Computed values

isolated Ge⁰–Y⁰ atom pair, lowest state found, head-on (180° c.m. scattering), c.m. energies; scalar-relativistic CCSD(T) (remark: not checked against measurements); internuclear separation at closest approach for E = 1 eV: 1.976 angstrom; internuclear separation at closest approach for E = 3 eV: 1.857 angstrom; internuclear separation at closest approach for E = 30 eV: 1.390 angstrom; internuclear separation at closest approach for E = 100 eV: 1.099 angstrom; internuclear separation at closest approach for E = 300 eV: 0.840 angstrom; internuclear separation at closest approach for E = 1000 eV: 0.614 angstrom
GaN, As(N)-As(N) complex, ground-state configuration in each charge state; HSE06 hybrid DFT (remark: not checked against measurements); (+1/0) level relative to the valence band maximum: 1.35 eV; dε(+1/0)/dP, referenced to the VBM: 7 meV/GPa; pressure derivative of the (+1/0) level depth below the conduction-band minimum: 31 meV/GPa
non-crystalline In-Zn oxide of metal composition In:Zn = 1:1, O atom (neighbours Zn at 1.95 Å (which has 4 O), Zn at 1.96 Å (5 O), In at 2.14 Å (4 O), In at 2.62 Å (6 O); 2.73 Å from the defect) at interstitial H (charge -1; as H on metal; nearest metals In at 1.8 Å, Zn at 2.3 Å, Zn at 2.6 Å, Zn at 2.7 Å and In at 3.2 Å); r2SCAN meta-GGA (remark: not checked against measurements; a learned potential made the glass; usually not the lowest form at this charge; without the cell's charged background, about 0.2 eV higher per unit of positive charge; with the core hole its sign may differ); initial-state O 1s core-level binding energy shift relative to the O average in the defect-free film: -0.32 eV; initial-state oxygen 1s core-electron binding energy minus that of the same atom without the defect: -0.70 eV
O2 on Se's site in free-standing monolayer PdSe2 (pentagonal); HSE06 hybrid DFT; preferred charge state when the Fermi level lies at the middle of the band gap: 0.00 e; only stable charge state: 0.00 e
substrate-free Hf0.5Zr0.5O2 film with a thickness of 6 cation layers, cut parallel to the (001) plane of the polar Pca21 crystal, polar along c, alternating Hf/Zr cation planes, 26 Å² surface cell with 1 NH3 added per face, faces named after the polarization direction as cut; r2SCAN+rVV10 (remark: not checked against measurements; the film left that phase as it relaxed, and what it became depends on the search); ⟨d(M–NH3)⟩ for NH3 bound to 1 cation on the P+ face: 2.32 angstrom; mean atoms-in-molecules (AIM) charge of NH3 linked to 1 cation on the positively poled face: 0.08 e; mean cation–O bond length for 2-coordinate O on the positively polarized surface: 1.98 angstrom; mean Bader partial charge on oxygen atoms bridging 2 cations at the face toward which the polarization points: -1.25 e; mean cation–O bond length for 4-coordinate O on the positively polarized surface: 2.21 angstrom; mean Bader partial charge on oxygen atoms bridging 4 cations at the face toward which the polarization points: -1.38 e
uncovered (111) face of iridium, C atom (bonded to H and 2 C, and to 2 Ir of the surface) of intact adsorbed RuCp2, adsorbate coverage of 0.98 per nm²; r2SCAN ΔSCF on r2SCAN+rVV10 geometries (remark: its lab check passed, but had no case like this; partly dissociated, with a bond stretched by over 18%; at best metastable, as a reacted form is lower); C 1s XPS peak position on a Fermi-referenced binding-energy scale calibrated with one measured line: 284.41 eV
α-cristobalite SiO2 (101) with silanol number αOH = 4.9 nm⁻² (single silanols), O atom (in Cl3GaHHfO2; bonded to Ga and Hf) of the adsorbed product of the step Ga-O-H* + HfCl4 → Ga-O-HfCl3* + HCl (earlier: GaMe3 binds at O-H and loses Me as CH4, then H2O replaces the grafted group's Me with OH, releasing CH4 (twice)), adsorbate coverage of 0.61 per nm²; r2SCAN on r2SCAN+rVV10 geometries (remark: the product may have lower forms); O Bader charge (ground state): -1.23 e; Bader atomic charge q(O) in the core-hole final state, hole charge counted: -0.72 e; screening electrons gained by the adsorbate with the core hole (Bader count, which overstates charge transfer): 0.15
one HF molecule on a freestanding h-BN monolayer with one hydrogen-passivated nanopore (a six-atom hexagon removed, 6 rim atoms, one H per rim atom), at the saddle point for passage through the sheet; r2SCAN+rVV10; highest harmonic wavenumber of the guest with the sheet frozen: 3309 cm^-1; wavenumber of the guest's 2nd highest vibration in the harmonic approximation (sheet immobilised): 761 cm^-1; ω_harm of the guest (3rd highest mode, frozen sheet): 566 cm^-1; 4th highest harmonic wavenumber of the guest species (membrane atoms fixed): 270 cm^-1; 5th highest harmonic wavenumber of the guest species (membrane atoms fixed): 210 cm^-1
B3 AlP, As(Al) defect, q = +2, defect density 1×10²⁰ cm⁻³, without phonon-carrier scattering; r2SCAN + T-matrix and Boltzmann transport (remark: this method missed its lab check on dopants that give free carriers); mean phonon-defect scattering rate at 1 THz (mass perturbation only): 0.12 ns⁻¹; mean phonon-defect scattering rate at 1.5 THz (mass perturbation only): 0.77 ns⁻¹; mean phonon-defect scattering rate at 2 THz (mass perturbation only): 3.7 ns⁻¹; mean phonon-defect scattering rate at 3 THz (mass perturbation only): 78 ns⁻¹; mean phonon-defect scattering rate at 4 THz (mass perturbation only): 72 ns⁻¹; mean phonon-defect scattering rate at 6 THz (mass perturbation only): 40 ns⁻¹
breakup of the free negative ion TeH(NCO)⁻ into Te(NCO) and H⁻ fragments; ωB97M-V//ωB97X-D3(BJ) (remark: not checked against measurements); dissociation energy D_0: 3.40 eV
clean Si0.75Ge0.25(001)-2×1, strained to the lattice of Si (−1.0%), reaction BH3(g) → BH2* + H* (dissociative adsorption) at the two atoms of one dimer (bare Ge and bare Ge), 2.36 nm² cell; HSE06-D3(BJ)//r2SCAN+rVV10 (remark: not checked against measurements; one random arrangement of the alloy); reactant adsorption energy (negative if bound): -1.49 eV; overall reaction energy, from the separated reactants to the product: -1.42 eV
gas-phase electron-impact dissociative ionization CdCl + e⁻ → Cl⁺ + Cd + 2e⁻; PBE0-D3(BJ)//ωB97X-D3(BJ) (remark: not checked against measurements); minimum energy thermochemically required for the reaction at 0 K: 14.98 eV